DFT results

Q: What does r2SCAN ΔSCF on r2SCAN+rVV10 geometries give for a surface Ni atom (bonded to 5 Si, and to Cl of the adsorbate; level with the adsorbate-free surface's top heavy atom) beside intact adsorbed MoCl5 on clean NiSi(010) surface (indexed in Pnma with b as the shortest axis) (adsorbed at a surface density of 0.89 × 10¹⁴ per cm²) (remark: its lab check passed, but had no case like this; the thin slab distorts; the surface is metastable, as it has a lower form; partly dissociated, with a bond stretched by over 18%; its calibration, in a metal, may not carry over; at best metastable, as a reacted form is lower)?
A: The Ni 2p3/2 BE (vs. EF, one-point calibration to experiment) is 852.61 eV.

Q: What does RPBE ΔSCF on r2SCAN+rVV10 geometries give for a surface Ni atom (bonded to 6 Al and 4 Ni, and to Si of the adsorbate; 0.1 Å below the adsorbate-free surface's top heavy atom) beside reacted SiH3Cl (split into SiH3 (on Ni) and Cl (on Al and Ni)) on bare NiAl(110) (coverage 1.08 per nm²) (remark: its lab check passed, but had no case like this; other products may be lower)?
A: The Ni 2p3/2 BE (vs. EF, one-point calibration to experiment) is 853.14 eV and the Ni 2p3/2 core-level shift with respect to the substrate line is 0.26 eV.